At the EAM (force field) level, Cu2CoPt (space group #160) (remark: without LO-TO splitting) shows an ω_max(Γ) of 273 cm⁻¹. At the PBEsol level, RuCo (space group P3m1) (+1.6% uniaxial strain along [0001]) shows an average transverse strain of -0.345 %. At the PBEsol level, InSc4N5 (space group #87) (ε_biax = +2% in the (001) plane, all other strains zero) shows a total energy per atom referenced to zero strain of 12.85 meV/atom and a mean in-plane stress σ_∥ (positive = tensile) of 8.614 GPa. According to PBE+D3(BJ), a sheet of In2AlGaSe2Te2 (remark: doubtful) has a VBM depth below vacuum of 5.61 eV. At the WC level, GeTiN2 (space group #166) (at a pressure of 15 GPa) (remark: doubtful) shows a mean density of states in a window of roughly ±0.2 eV centred on E_F of 0.207 states/eV per atom. According to rev-vdW-DF2, SnMoTe4 (space group #187) has a density of 7.168 g/cc, a mean nearest-neighbour distance of 2.918 Å, a lattice parameter a of 3.610 Å, a unit-cell edge length c of 14.88 Å and an avg. NN distance at the Sn site (6 neighbors) of 3.090 Å. According to PBE, Al3GaZn2O8 (space group #166) has a directional harmonic mean hole mass ⟨1/m_h*⟩⁻¹ of 0.793 m0. At the PBEsol level, Ga5In3N8 (space group #6) shows a CBM effective mass of 0.10 m0. At the PBE level, Cu3NaO2 (space group #166) shows a directional harmonic mean hole mass ⟨1/m_h*⟩⁻¹ of 0.832 m0. According to PET-OMAD-S+D3(BJ) (machine-learned potential), scheelite-type calcium selenate has a softest optical mode frequency at q = 0 (negative if unstable) of 146.1 cm⁻¹. Experimentally, ZrO2 (baddeleyite, P21/c) has a formation enthalpy of -258.2 kcal/mol, or -3.732 eV/atom. According to LDA, cubic zirconium oxide (space group #225) (remark: doubtful: it includes the strain energy of another functional's geometry) has an E_f of -3.80 eV atom⁻¹. According to PBE+D3(BJ), SbSBr (space group Pnma) (+1% biaxial strain in the (010) plane) has a directional harmonic mean hole mass ⟨1/m_h*⟩⁻¹ of 0.751 m0, a total energy per atom referenced to zero strain of 0.550 meV/atom and a mean in-plane stress σ_∥ (positive = tensile) of 0.388 GPa.